Calculated properties

Formula	Symmetry	Case	Theory	Remark	Result
the gas-phase dissociative ionization e⁻ + HfFCl3 → HfCl3⁺ + F + 2 e⁻	-	-	r²SCAN-D4//ωB97X-D3(BJ)	not checked against measurements	thermochemical threshold at 0 K 14.64 eV
amorphous Ga-Zn oxide (Ga:Zn = 1:2)	-	O atom (bonded to 1 Ga and 3 Zn at 1.90 to 2.24 Å), defect-free, quenched sample 2	r²SCAN with semicore states	such values missed their lab check; a learned potential made the glass	C_Q(¹⁷O) -2.63 MHz
tetragonal (P42/nmc) Hf0.5Zr0.5O2 with Ge on 6.25% of the cation sites	-	clamped to the polar phase's (111) plane at -1% biaxial strain, in its own lowest orientation, one quasi-random Hf15Zr15Ge2O64 cell	r²SCAN	the same calculation in r2SCAN+rVV10 missed its lab check; the tetragonal cell is distorted, and is tetragonal only on average	energy relative to the polar orthorhombic Pca2_1 film -11.3 meV per formula unit
amorphous InGaZnO4	-	O atom (bonded to 1 In, 1 Ga and 1 Zn; 2.97 Å from the defect) at an O vacancy holding one H (charge +1; as H on metal; the missing O was bonded to 3 In and 1 Zn; nearest metals Zn at 2.1 Å, In at 2.1 Å, In at 2.6 Å, In at 2.8 Å and Ga at 3.0 Å)	LAK on r²SCAN geometries	such values missed their lab check; a learned potential made the glass; the structure isn't a minimum in HSE06	C_Q(¹⁷O) 4.77 MHz
N dangling bond (backed by three Ga) with added H near the interface of Al2O3 on GaN(0001)	-	interface 2 (Al$_2$O$_3$ on N-polar GaN(000-1)), 1.3 Å into the GaN	HISS	one site in one model; a lower structure may be missing; not checked against measurements	energy required to remove the H atom to a free neutral atom at fixed defect charge 0 4.84 eV; energy released on binding a free H atom when E$_F$ lies at the top of the GaN valence band 4.84 eV; H removal energy referenced to the free atom at E$_F$ = (E$_c$ + E$_v$)/2 of GaN (positive if bound) 4.60 eV; energy cost of removing the bound H as a free atom with E$_F$ at the conduction band edge of GaN 2.57 eV
single Mo adatom on monolayer MoTe$_2$	-	-	transition-state theory on HSE06//r²SCAN+rVV10 with r²SCAN+rVV10's prefactor	the same calculation in r2SCAN+rVV10 missed its lab check on barriers; the adatom is metastable, as it's lower once it enters or rearranges the surface; functionals disagree on its spin	per-path rate constant for hopping in the lowest-barrier direction at 25 °C 5.7e+09 s⁻¹; per-path rate constant for hopping in the lowest-barrier direction at 100 °C 2e+10 s⁻¹; per-path rate constant for hopping in the lowest-barrier direction at 250 °C 8.1e+10 s⁻¹
the gas-phase ion-pair formation e⁻ + IrBr(CO)3 → IrBr(CO)2⁻ + CO⁺ + e⁻	-	-	PBE0-D3(BJ)//ωB97X-D3(BJ)	not checked against measurements	thermochemical threshold at 0 K 13.45 eV
amorphous In-Ga oxide (In:Ga = 1:2)	-	O atom (bonded to 1 In and 2 Ga at 1.85 to 2.23 Å), defect-free, quenched sample 1	LAK on r²SCAN geometries	such values missed their lab check; a learned potential made the glass	C_Q(¹⁷O) -3.64 MHz
aqueous [Al(SO4)(OH)(H2O)4]	-	octahedral, singlet, ligand bound by 1 sulfuryl O; ligand, in any protonation state: sulfate	ωB97M-V/SMD//B3LYP-D4 with 12 explicit outer waters	-	net IAO charge on the outer-sphere waters 0.14 e
SiO2 on Si(001) (model 2)	-	Si atom (bonded to 2 O at 1.64 to 1.65 Å and 2 Si at 2.39 to 2.41 Å; 1.6 Å from the defect's centre; 1.4 Å into the Si from the interface) at a regular Si-Si bond with added H (charge -1; 1.6 Å into the Si from the interface) in a stack	PBEsol ΔSCF on HSE06 geometries	atoms' shifts narrowly missed their lab check; one small model of the interface; the frozen core made Si's shifts 12% too large in test molecules	Si 2p binding energy shift with respect to the same atom without the defect -0.91 eV; initial-state contribution to the Si 2p core-level shift relative to the same atom without the defect -0.84 eV; final-state contribution to the Si 2p core-level shift relative to the same atom without the defect -0.07 eV
MoCl$_5$ + CH$_3$OH → Mo(CH$_3$O)Cl$_4$ + HCl (gas-phase protonolysis)	-	-	ωB97X-D3(BJ)	-	entropy of reaction at 298 K and 1 bar -9.9 J/(mol K); ΔZPVE from reactants to products -10.2 kJ mol⁻¹
a 5-layer stack of MoS2 in AbA BcB CaC AcA BaB stacking	-	sites lettered from the bottom, anions in capitals	LDA	not checked against measurements	energy of the valence band top measured from the vacuum level above -5.370 eV; CBM energy referenced to the top-surface vacuum level -4.571 eV
2H-MoSe$_2$	P6$_3$/mmc	zinc substitutional on molybdenum	DD-RSH-CAM	-	closest zinc–selenium distance, charge state +1 2.56 Å; Zn displacement from the ideal lattice site, charge state +1 0.29 Å; closest zinc–selenium distance, charge state 0 2.58 Å; Zn displacement from the ideal lattice site, charge state 0 0.20 Å; closest zinc–selenium distance, charge state -1 2.57 Å; Zn displacement from the ideal lattice site, charge state -1 0.09 Å
a 5-atom Cu cluster on bare bixbyite In2O3(111)	-	lowest form found, unreacted with the surface	rev-vdW-DF2	the same calculation in r2SCAN+rVV10 missed its lab check	cluster binding energy per atom vs. separated adatoms on the surface (positive = bound) 0.02 eV; ΔE for detaching one adatom to infinite separation on the surface -0.23 eV; per-atom energy with the bulk metal as zero 0.89 eV; mean adsorption energy per atom relative to free atoms (positive = exothermic) 2.71 eV
Pt_4 on β-Mo$_2$N-structured tetragonal W$_2$N(001), bare surface	-	unreacted on the surface	RPBE	the same calculation in r2SCAN+rVV10 missed its lab check; rests on an intact structure that is metastable against reacting with the surface; the surface is metastable, as it has a lower form	energy of the heaped or upright form less the flat-lying form 1.98 eV
C(CH$_2$CH$_3$)CH$_2$CH$_2$CHCHCH ring adsorbed on Mo(110)	-	-	rev-vdW-DF2	-	nearest surface Mo distance from adsorbate C 2.13 Å; nearest surface Mo distance from adsorbate H 1.94 Å; largest C-C bond length inside the adsorbate 1.53 Å; adsorbate C–H bond length 1.17 Å